Computed values

Calculations on Pnma IrSi(101) on I4/mmm Ba2SnO4(001) with r2SCAN+rVV10 with HSE06 band edges (remark: this method failed a lab check: a barrier's change between two metals on one substrate) yield an electron Schottky barrier of 0.573 eV and a hole Schottky barrier of 3.85 eV.

Calculations on Al0.75Ga0.25As0.25Sb0.75/In0.125Ga0.875As0.625Sb0.375 on InP(001) with HSE06 + SOC yield a conduction band offset (In$_{0.125}$Ga$_{0.875}$As$_{0.625}$Sb$_{0.375}$ relative to Al$_{0.75}$Ga$_{0.25}$As$_{0.25}$Sb$_{0.75}$) of -0.589 eV, a valence band offset (Al$_{0.75}$Ga$_{0.25}$As$_{0.25}$Sb$_{0.75}$ relative to In$_{0.125}$Ga$_{0.875}$As$_{0.625}$Sb$_{0.375}$) of -0.0520 eV, a computed band gap of Al$_{0.75}$Ga$_{0.25}$As$_{0.25}$Sb$_{0.75}$ of 1.24 eV and a computed band gap of In$_{0.125}$Ga$_{0.875}$As$_{0.625}$Sb$_{0.375}$ of 0.596 eV.

Calculations on a LiPb (11$\bar{2}$0) [R$\bar{3}$m]/Mg$_{2}$NF (001) [I4$_{1}$/amd] junction with r2SCAN+rVV10 (remark: this method failed a lab check: work of separation) yield an interface separation energy of 0.634 J/m^2.

With r2SCAN+rVV10, we obtain for a Bi$_{2}$Te$_{2}$Se (0001) [R$\bar{3}$m]/K$_{3}$As (0001) [P6$_{3}$/mmc] junction an interface separation energy of 0.463 J/m^2, a shortest nearest-neighbour distance across the interface of 3.38 angstrom and an interface dipole of 2.17 eV.

Calculations on the V$_{2}$C (110) [Pbcn]/C (110) [Fd$\bar{3}$m] interface with r2SCAN+rVV10 with HSE06 band edges (remark: this method failed a lab check: a barrier's change between two metals on one substrate) yield an electron Schottky barrier of 3.99 eV and a hole Schottky barrier of 1.31 eV.

With r2SCAN+rVV10, we obtain for Fm-3m Co(111) on Fm-3m Ag(111) an interface separation energy of 2.76 J/m^2, a shortest nearest-neighbour distance across the interface of 2.52 angstrom and a ΔΦ (Co relative to Ag) of 0.629 eV.

With r2SCAN+rVV10, we obtain for a ThTe (111) [Pm$\bar{3}$m]/K$_{2}$S (111) [Fm$\bar{3}$m] junction a shortest nearest-neighbour distance across the interface of 2.92 angstrom and an interface dipole of 2.57 eV.

With r2SCAN+rVV10 with HSE06 band edges, we obtain for the TiAl$_{3}$ (112) [I4/mmm]/CaMoO$_{4}$ (001) [I4$_{1}$/a] interface (remark: this method failed a lab check: a barrier's change between two metals on one substrate) an electron Schottky barrier of 0.650 eV and a hole Schottky barrier of 4.17 eV.